Task: estimate the PBEsol+U result for Ti4Ni4In2SbAs (space group I-4) (remark: doubtful: the gap is so narrow that the bands may be crossed or inverted).
Answer: calculated energy band gap 0.10 eV

Q: What does DSH give for Al2Ca3As4 (space group C2/c) (+2.4% biaxial strain parallel to (010))?
A: The calculated energy band gap is 1.97 eV.